Simulation summary

Bi4TeSO12 [C222]
functional: DFT (r2SCAN)
remark: doubtful: the cell and its end members may not have kept one structure
alloy formation enthalpy from the Ccce parent compounds Bi2TeO6 and Bi2SO6: 24.82 meV/atom